DFT results

According to MACE-MPA-0 (machine-learned potential), a neutral Cu vacancy in TlCuSe [P4/nmm] (24-atom cell, from the pure elements) (remark: doubtful: it includes the strain energy of another functional's geometry) has a defect formation energy of -0.08 eV. At the PET-MAD-S 1.6 (machine-learned potential) level, Bi1 Nb5 [Cmmm, #65] shows a mean atomic volume of 19.1 Å3/atom. According to r²SCAN+D3(BJ), Hf4 Pt1 S10 [C2/m, #12] has an a of 21.59 Å, a cell parameter along the b axis of 3.612 Å, a cell parameter along the c axis of 8.611 Å, a ρ_calc of 6.264 g/cc, a mean nearest-neighbour distance of 2.496 Å and an angle β between the conventional lattice vectors a and c of 103.9 °. According to HSE06 hybrid DFT, Sc replacing vanadium in Mo1 Se2 Te2 V1 [P3m1, #156] (sublattice concentration 1/4) has an average DOS within approximately ±0.4 eV of the Fermi level of 0.261 states/eV per atom, a spin polarisation in the vicinity of the Fermi level of 15.97 %, a total magnetic moment per cell of 5.186 μ_B and a highest spin moment of any atom of 1.707 μ_B.